We ran DFT (r2SCAN) on the (110) surface of Mo3Sb2O12 (Pbcn) and found that its surface energy γ is 0.3 J m-2.

We ran DFT (r2SCAN) on the (301) surface plane of NaGaGeO4 (I-4, tetragonal) (remark: may be polar) and found that its surface energy γ is 1.1 J m-2.

When the (0001) surface plane of YAg3Sc2S6 (P31m, trigonal) is calculated with DFT (r2SCAN), the surface energy γ is 0.6 J m-2.

When the (11-20) surface plane of TiNb15Co16Ge12Si4 (R3m, rhombohedral) (spin-restricted) is calculated with DFT (r2SCAN), the surface energy γ is 2.6 J m-2.

We ran r²SCAN+rVV10 on the (010) surface plane of Ca11LaCd10As9Se9 (Cm, monoclinic) and found that its surface energy γ is 0.8 J m-2.

We ran DFT (r2SCAN) on the (11-20) surface plane of LaMgGa (P-62m, hexagonal) and found that its surface energy γ is 1.0 J m-2.

When the (001) surface plane of Ti5Re3OsPd (Pm, monoclinic) is calculated with DFT (r2SCAN), the surface energy γ is 2.8 J m-2.

We ran r²SCAN+rVV10 on the (107) surface plane of Cs2AuH2 (I4/mmm, tetragonal) and found that its surface energy γ is 0.2 J m-2.

We ran DFT (r2SCAN) on the (110) surface plane of YPt4Cu6Au2 (Immm, orthorhombic) and found that its surface energy γ is 1.4 J m-2.

We ran DFT (r2SCAN) on the (0001) surface plane of Mg11V10O21 (P-3m1, trigonal) and found that its surface energy γ is 3.3 J m-2.

When the (001) surface plane of Ba2CaB2N4 (C2/m, monoclinic) is calculated with r²SCAN+rVV10 (remark: may be polar), the surface energy γ is 0.8 J m-2.

When the (107) surface of Ta2NbRe2 (I4/mmm) is calculated with DFT (r2SCAN), the surface energy γ is 3.3 J m-2.

When the (023) surface plane of Sn(CN2)2 (Pbcn, orthorhombic) is calculated with r²SCAN+rVV10, the surface energy γ is 0.8 J m-2.

When the (102) surface plane of MnAlGe (P4mm, tetragonal) is calculated with DFT (r2SCAN), the surface energy γ is 1.3 J m-2.

When the (0001) surface plane of CdAl3PbAs5 (R3m, rhombohedral) is calculated with DFT (r2SCAN), the surface energy γ is 0.1 J m-2.

When the (331) surface of beta1-Cu3Al (Fm-3m) is calculated with DFT (r2SCAN), the surface energy γ is 1.7 J m-2.

We ran DFT (r2SCAN) on the (100) surface of Zn2Sn3Ta2O13 (P21/c) and found that its surface energy γ is 0.8 J m-2.

We ran r²SCAN+U+rVV10 on the (010) surface plane of NaNi2AlO6 (Pmm2, orthorhombic) (spin-restricted) and found that its surface energy γ is 0.3 J m-2.

We ran r²SCAN+U on the (021) surface plane of GeMoO4 (Cmmm, orthorhombic) and found that its surface energy γ is 1.4 J m-2.

When the (010) surface plane of Cu(NO3)2 (Pmc2_1, orthorhombic) is calculated with r²SCAN+U+rVV10, the surface energy γ is 0.1 J m-2.

We ran DFT (r2SCAN) on the (111) surface plane of Na2LiBa4AgTe4F4 (P222, orthorhombic) and found that its surface energy γ is 0.5 J m-2.

We ran r²SCAN+rVV10 on the (015) surface plane of MgInSnAs3 (Imm2, orthorhombic) (remark: may be polar) and found that its surface energy γ is 0.8 J m-2.

We ran DFT (r2SCAN) on the (100) surface plane of La23RuO24(O2)12 (Pm, monoclinic) (remark: may be polar) and found that its surface energy γ is 0.8 J m-2.

When the (01-11) surface plane of Ga5AlSb5As (P3m1, trigonal) is calculated with r²SCAN+rVV10, the surface energy γ is 0.7 J m-2.

We ran DFT (r2SCAN) on the (121) surface plane of Pa3O (Immm, orthorhombic) and found that its surface energy γ is 1.5 J m-2.

We ran DFT (r2SCAN) on the (114) surface of Nb4WSiB2 (I4/mcm) and found that its surface energy γ is 3.1 J m-2.

We ran DFT (r2SCAN) on the (011) surface of CuInSnS4 (Imma) (remark: may be polar) and found that its surface energy γ is 0.6 J m-2.

When the (10-12) surface of Zr5Ge3O (P63/mcm) is calculated with DFT-PBEsol, the surface energy γ is 1.9 J m-2.

When the (221) surface plane of LaMn2Ni3 (Cmmm, orthorhombic) is calculated with DFT (r2SCAN), the surface energy γ is 1.5 J m-2.

When the (101) surface plane of LiAgAlBS4 (I-4, tetragonal) is calculated with DFT (r2SCAN), the surface energy γ is 0.4 J m-2.

We ran r²SCAN+rVV10 on the (010) surface plane of CsCdZn3Ga3Al2Te3Se9 (P1, triclinic) and found that its surface energy γ is 0.6 J m-2.

We ran DFT (r2SCAN) on the (10-11) surface plane of BiSbSiO6 (P312, trigonal) and found that its surface energy γ is 1.0 J m-2.